Calculated properties

Task: estimate the PBEsol+D3 result for Ga2AlN2P (Cm) (remark: doubtful: it includes the strain energy of another functional's geometry).
Answer: E_f -0.47 eV per atom

Task: estimate the DFT-PBE result for ordered Ba0.5Sr0.5Ga4 (C2/m).
Answer: E_f -0.42 eV per atom

Task: estimate the PET-OMat-S (machine-learned potential) result for CoAl2 (P-3m1).
Answer: E_f -0.22 eV per atom

Task: estimate the revPBE result for ScTaO4 (Cmc21) (remark: doubtful: it includes the strain energy of another functional's geometry).
Answer: E_f -2.89 eV per atom

Q: What does rev-vdW-DF2 give for ordered Hf0.5Ti0.5SeTe (Pm)?
A: The E_f is -1.00 eV per atom.

Q: What does r2SCAN+rVV10 give for a sheet of ordered Hf0.75Zr0.25S1.25Se0.75 (Pm) (1 layer) (remark: doubtful: it includes the strain energy of another functional's geometry)?
A: The E_f is -1.69 eV per atom.

When NiSi2 (Fm-3m) is measured, the formation enthalpy is -87 kJ/mol.
Q: What does DFT-PBE give for NiSi2 (Fm-3m) (remark: doubtful: it includes the strain energy of another functional's geometry)?
A: The E_f is -0.31 eV per atom.

Task: estimate the revPBE+D3(BJ) result for ordered Mg0.375Cd0.125Zn0.5Se (P3m1) (remark: doubtful: it includes the strain energy of another functional's geometry).
Answer: E_f -0.78 eV per atom

Q: What does PET-OMAD-S (machine-learned potential) give for a sheet of ordered GeTe0.5Se0.5?
A: The E_f is -0.08 eV per atom.

Task: estimate the revPBE result for SnSi3 (Fmm2) (remark: doubtful: it includes the strain energy of another functional's geometry).
Answer: E_f 0.20 eV per atom

In experiments on LaSe (Fm-3m), the formation enthalpy is -398.5 kJ/mol (298.15 K, derived from measured atomisation enthalpy, Knudsen effusion mass spectrometry).
Task: estimate the PBE+D4 result for rock-salt LaSe (Fm-3m) (remark: doubtful: it includes the strain energy of another functional's geometry).
Answer: E_f -2.01 eV per atom

In experiments on LiNbO3 (R3c), the formation enthalpy is -1338 kJ/mol.
Q: What does DFT (LDA) give for ilmenite-type LiNbO3 (R-3)?
A: The E_f is -2.88 eV per atom.

Task: estimate the PET-MAD-S 1.6 (machine-learned potential) result for ordered InP0.6As0.2Sb0.2 (R3m).
Answer: E_f -0.32 eV per atom

Q: What does LAK give for SnSi3CGe3 (Amm2) (remark: doubtful: it includes the strain energy of another functional's geometry)?
A: The E_f is 0.27 eV per atom.

Q: What does r2SCAN+rVV10 give for a sheet of ordered HfS0.5Se0.5Te (Cm) (1 layer) (remark: doubtful: it includes the strain energy of another functional's geometry)?
A: The E_f is -1.25 eV per atom.

Q: What does DFT (LDA) give for ordered PdTe1.25Se0.75 (R3)?
A: The E_f is -0.32 eV per atom.

Q: What does r2SCAN+D3(BJ) give for a sheet of ordered W0.5Mo0.5SSe (Pm) (1 layer)?
A: The E_f is -0.77 eV per atom.

Task: estimate the SevenNet-l3i5+D3(BJ) (machine-learned potential) result for YTaBr3Cl5 (P1).
Answer: E_f -1.67 eV per atom

Q: What does SevenNet-0 (machine-learned potential) give for SnSi2Ge3 (Imm2)?
A: The E_f is 0.02 eV per atom.

Q: What does SevenNet-0 (machine-learned potential) give for ordered LiFeSTe0.25Se0.75 (P3m1)?
A: The E_f is -0.50 eV per atom.

Q: What does DFT-PBEsol give for Ti7C2N5 (C2/m)?
A: The E_f is -1.69 eV per atom.

Task: estimate the PBE+D3(BJ) result for ordered In0.5Ga0.5As0.75Sb0.25 (R3m) (remark: doubtful: it includes the strain energy of another functional's geometry).
Answer: E_f -0.17 eV per atom

Q: What does PET-OMat-S (machine-learned potential) give for Pb2Si2Ge3C (Fmm2)?
A: The E_f is 0.41 eV per atom.

Task: estimate the DFT-PBE result for ordered NiGe0.5Si0.5 (P21/m).
Answer: E_f -0.40 eV per atom